DFT results

| formula | space group | system | functional | remark | result |
|---|---|---|---|---|---|
| GaSe (gallium monoselenide) | - | two-dimensional (2D) nanosheet, +1.5% uniaxial strain along the shortest lattice vector, other dimensions fixed | PBEsol | without LO-TO splitting | highest optical phonon frequency at Γ 309 cm⁻¹ |
| O2 Sn1 Te1 Ti1 | Pmm2 | - | LDA | - | mass density 5.679 g/cm³; mean nearest-neighbor separation 2.183 Å; a 3.655 Å; lattice parameter b 4.921 Å; mean distance between the tellurium site and the 4 closest atoms 2.808 Å |
| Ga1 In3 S1 Se3 | - | two-dimensional (2D) nanosheet, in-plane strain: +1.5%, biaxial | WC | - | theoretical band gap E$_g$ 1.2 eV |
| Cu2 I2 Se1 | Pmmm | - | rev-vdW-DF2 | - | mean density of states in a window of roughly ±0.2 eV centred on E$_F$ 1.007 states/eV per atom |
| Ag1 Co1 | R$\bar{3}$m | +1.5% uniaxial strain parallel to [0001] | EAM (force field) | - | E(ε) − E(0) 1.960 meV per atom; uniaxial stress (tension positive) 2.930 GPa |
| P2Se3 | R-3m | - | PBE+D3 | - | cell volume per atom 21 Å³ per atom |
| F2 Na2 O5 V2 | C2/c | - | PBE+U | - | cell volume per atom 19 Å³ per atom |
| Co2 Fe3 | C2/m | +2% biaxial strain in (010), no Poisson relaxation | PBE | - | magnetic moment per atom 2.3 μB/atom |
| Pb3 Sn1 Te4 | Cmmm | - | PBE | - | cell volume per atom 35 Å³ per atom |
| Hf1 Nb3 O8 | Pmmm | - | SevenNet-l3i5 (machine-learned potential) | - | cell volume per atom 12 Å³ per atom |
| Ga6 In2 S3 Se5 | P3m1 | - | vdW-DF-cx | - | theoretical band gap E$_g$ 0.8 eV |
| Be3 Cd3 S1 Se5 | P3m1 | - | PBEsol | - | conduction-band effective mass 0.15 m_0 |
| Al1 As4 Ga3 | P$\bar{4}$m2 | - | r²SCAN | - | B$_0$ 73 GPa |
| Nb1 O6 Sn1 Sr2 | I4/m | - | PBEsol | - | cell volume per atom 14 Å³ per atom |
| BiSbTe3 | - | sheet, +1% biaxial strain in its plane | PBEsol | - | conduction-band effective mass 0.09 m_0 |
| C2 Sc1 V1 | R$\bar{3}$m | (0001)-plane biaxial strain: +1.5% | PET-MAD-S 1.6 (machine-learned potential) | - | cell volume per atom 11 Å³ per atom |
| Li2 Nb1 O6 Ta1 | Amm2 | - | HSE06@PBE | - | theoretical minimum vertical band gap 5.461 eV |
| MgCu6Zn | P4/mmm | - | PBEsol+D3 | - | mean density of states in a window of roughly ±0.2 eV centred on E$_F$ 0.295 states/eV per atom |
| Cu1 S2 Ta1 | P6$_3$mc | (0001)-plane biaxial strain: -3% | r²SCAN | doubtful: so small a gap may close between the k-points | theoretical band gap E$_g$ 0.1 eV |
| Lu2YAlO6 | I4/m | - | PBEsol | - | cell volume per atom 12 Å³ per atom |
| C1 O6 Si2 | C2 | +1% uniaxial strain parallel to [010] | r²SCAN | - | theoretical minimum vertical band gap 6.902 eV |
| beta-cupric pyrophosphate | - | (100)-plane biaxial strain: -1% | PBEsol | not the ground state | magnetic moment per atom 0.2 μB/atom |
| Al3PAs2 | P3m1 | -2.4% biaxial strain in the (0001) plane | PBEsol | - | strain component in the direction normal to (0001) 1.361 % |
| Al10 Mo1 W1 | P312 | - | EAM (force field) | - | elastic modulus C$_{44}$ 14.70 GPa; Poisson's ratio from the Hill-averaged bulk and shear moduli 0.363; longitudinal wave speed c$_L$ in a polycrystal 4.651 km/s; transverse sound velocity v$_t$ of the polycrystalline aggregate 2.156 km/s; Debye temperature Θ$_D$ from the average sound velocity 281.3 K |